First-principles data

[r2SCAN] Cs2Mo3O10 (No. 15): net magnetic moment = 0.00 μB per atom
[r2SCAN] BaLaRh4 (No. 216): formation energy = -0.44 eV per atom
[r2SCAN] Ti5CuBi3 (No. 193), (0001) face: work function = 3.48 eV
[r2SCAN+rVV10] BiGa2Se4 (P4/nnc): net magnetic moment = 0.00 μB per atom